Simulation summary

When Cs2CrI4Br [I4mm] is calculated with r2SCAN+U, the theoretical bandgap energy is 0.89 eV.

When Mo2FeKO8 [P-3m1, No. 164] is calculated with PBEsol+DMFT at 600 K, the share of the density of states projected onto magnetic ions at the poorer edge of that gap is 3 %.

When SrTlCs2Br5 [P2_1, No. 4] is calculated with DFT-r2SCAN, the mass density is 4.55 g/cm3, the signed distance to the hull of all other phases (positive above) is 11 meV per atom and the E_coh is 3.26 eV atom⁻¹.

We ran DFT-HSE06 on Zn2CuCsSe3 [P4_2/mmc, No. 131] and found that its theoretical bandgap energy is 1.38 eV.